formula; space group; method; net spin moment [Bohr magnetons per atom]
BiGaS₅Ti; Pna2₁, orthorhombic; r2SCAN+rVV10; 0.00